First-principles data

Formula; Symmetry; System; Theory; Result; expt.
B1 strontium oxide; -; (001) in-plane biaxial strain of +1.6%; r2SCAN; "frequency of the lowest Γ-point optical mode (negative values denote imaginary frequencies) 179.7 1/cm; average ε_∞ 3.505; long-wavelength refractive index n_∞ averaged over polarisation directions 1.872; birefringence Δn (n_e − n_o) 0.004"; "unstrained SrO (Fm-3m): electronic permittivity 3.31 (square of refractive index, labelled sodium D line); unstrained SrO (rock-salt, Fm-3m): refractive index 1.87 (at 589 nm)"
rhombohedral In2Al2PSb3; R3m, #160; (0001) in-plane biaxial strain of -2%; r2SCAN; frequency of the lowest Γ-point optical mode (negative values denote imaginary frequencies) 29.01 1/cm; -
SiSn; P63mc; -; HSE06; frequency of the lowest Γ-point optical mode (negative values denote imaginary frequencies) 38.31 1/cm; -
monoclinic Sr2PdPtAs2; Pc, #7; -; MACE-MPA-0 (machine-learned potential); frequency of the lowest Γ-point optical mode (negative values denote imaginary frequencies) 55.88 1/cm; -
cubic ZrPdSn; F-43m, #216; (111) in-plane biaxial strain of -1%; r2SCAN; frequency of the lowest Γ-point optical mode (negative values denote imaginary frequencies) 175.4 1/cm; -
rhombohedral MoV2TaC4; R3m, #160; -; PBEsol; frequency of the lowest Γ-point optical mode (negative values denote imaginary frequencies) 88.90 1/cm; -
monoclinic Ag2Ga2S3Te; C2, #5; (010) in-plane biaxial strain of +0.75%; PET-OMat-S (machine-learned potential); frequency of the lowest Γ-point optical mode (negative values denote imaginary frequencies) 34.47 1/cm; -
rhombohedral BeMg4SSe4; R3m, #160; -; HSE06; frequency of the lowest Γ-point optical mode (negative values denote imaginary frequencies) 35.98 1/cm; -
monoclinic SrCaO4; C2, #5; (001) in-plane biaxial strain of -1.5%; r2SCAN; "frequency of the lowest Γ-point optical mode (negative values denote imaginary frequencies) 133.4 1/cm; Tr(κ_L)/3 at room temperature 5.877 W m⁻¹ K⁻¹; average κ_L at room temperature (isotopically pure) 5.897 W m⁻¹ K⁻¹"; -
Ga3AlSb4; Amm2; +1.2% uniaxial strain along [001]; PBEsol; frequency of the lowest Γ-point optical mode (negative values denote imaginary frequencies) 40.42 1/cm; -
orthorhombic Sn3MgO4; Amm2, #38; -; r2SCAN+rVV10; frequency of the lowest Γ-point optical mode (negative values denote imaginary frequencies) 84.76 1/cm; -
HfTaNbC3; Imm2; -0.5% uniaxial strain along [100]; SevenNet-0 (machine-learned potential); frequency of the lowest Γ-point optical mode (negative values denote imaginary frequencies) 83.03 1/cm; -
trigonal Al6N2P3As; P3m1, #156; -; r2SCAN; frequency of the lowest Γ-point optical mode (negative values denote imaginary frequencies) 57.90 1/cm; -
YScF6; Fm-3m; -; r2SCAN; frequency of the lowest Γ-point optical mode (negative values denote imaginary frequencies) 12.77 1/cm; -
cubic Nb6NiAu; Pm-3, #200; -; PBEsol; frequency of the lowest Γ-point optical mode (negative values denote imaginary frequencies) 99.24 1/cm; -
cubic Mn2CoSn; F-43m, #216; -; r2SCAN; frequency of the lowest Γ-point optical mode (negative values denote imaginary frequencies) 142.2 1/cm; -